Simulation summary

Q: What does PET-OMat-S (machine-learned potential) give for Ti3Mo2Rh (P4/mmm)?
A: The V/N is 15.5 Å³/atom.

Q: What does DFT (PBEsol) give for cubic Li3Sb?
A: The lattice constant a is 6.492 Å, the ρ_calc is 3.461 g/cm^3, the mean NN distance is 2.811 Å and the mean Sb–neighbor distance (8 nearest neighbors) is 2.811 Å.
Measurements on it find a = 6.56 Å (β, cubic) and a density of 3.34 g/cm³ (β, BiF3 type, X-ray density).

Task: estimate the DFT (PBEsol) result for In2Al5N4As3 (Cm).
Answer: bulk modulus B0 110 GPa

Task: estimate the DFT (PBEsol) result for In2GaAlO6 (P-6m2).
Answer: GH 82.84 GPa, Hill-averaged Young's modulus 217.2 GPa, stiffness matrix element C11 288.5 GPa, stiffness matrix element C12 153.5 GPa and stiffness matrix element C13 136.0 GPa

Q: What does RS-DDH give for HgZn3SeTe2S (Pm)?
A: The theoretical VBM–CBM gap is 1.01 eV.

Task: estimate the DFT (r2SCAN) result for NiSnP (F-43m).
Answer: theoretical VBM–CBM gap 0.00 eV

Q: What does HSE06@PBE give for RbYO2 (R-3m)?
A: The theoretical VBM–CBM gap is 5.34 eV.

Task: estimate the HSE12 result for Ag3PdNi (P2/m) (remark: doubtful).
Answer: V/N 16.1 Å³/atom

Task: estimate the DFT (PBEsol) result for NaTaO3 (R-3) (remark: without LO-TO splitting).
Answer: top zone-centre optical mode 781 cm-1

Q: What does DFT (r2SCAN) give for NaTlS2 (P-6m2)?
A: The theoretical Eg^dir is 2.104 eV.

Task: estimate the DFT (LDA) result for ZrTa2Rh9 (P-3m1) (-2% uniaxial strain along [11-20]).
Answer: DOS near EF (about ±0.4 eV) 0.705 states/eV per atom

Task: estimate the hybrid DFT (HSE06) result for Mg2ZrIn (P4/mmm).
Answer: stiffness matrix element C13 38.58 GPa, stiffness matrix element C33 117.2 GPa, stiffness matrix element C44 59.38 GPa, νH 0.220, polycrystalline longitudinal sound velocity 5.231 km s⁻¹ and transverse elastic wave velocity in the polycrystal 3.134 km s⁻¹

Task: estimate the rMS-RPBEl result for NbPt2 (Immm) (uniaxially strained by +3% along [010]).
Answer: DOS near EF (about ±0.2 eV) 0.510 states/eV per atom, average Fermi velocity 6.539 10⁵ m/s, E(ε) − E(0) 10.20 meV/atom and longitudinal stress in uniaxial tension (+) or compression (−) 7.197 GPa

Q: What does rigid-ion Morse (force field) give for SrCa2O3 (P-3m1) (remark: without LO-TO splitting)?
A: The top zone-centre optical mode is 542 cm-1.

Q: What does DFT (r2SCAN) give for Ba2N2F (C2/c) ((001) in-plane biaxial strain of +2%)?
A: The V/N is 20.4 Å³/atom.

Task: estimate the PET-OMAD-S (machine-learned potential) result for CuAuSn (F-43m) (remark: without LO-TO splitting).
Answer: top zone-centre optical mode 188 cm-1